KCuAsO4 (I-4), element: K by r2SCAN => energy above hull (E_hull) of the K-free host framework 124 meV per atom
K3Mn2F7 (I4/mmm), element: K by r2SCAN+U => energy above hull (E_hull) of the K-free host framework -6 meV per atom